Computed values

Within r²SCAN, Au4 Bi1 Ge3 Sr2 [P-4m2] is found to have a field gradient Vzz (Sr) of 1.75 ×10²¹ V/m², a field gradient's asymmetry (Sr) of 0.29, a quadrupole coupling size (Sr) of 12.9 MHz, a highest NQR line (Sr) of 2.13 MHz, a field gradient Vzz (Bi) of -26.6 ×10²¹ V/m² and a field gradient's asymmetry (Bi) of 0.00.
WRu3 [P63/mmc] was studied in r²SCAN, where its states at the Fermi level equals 1.00 per eV per atom.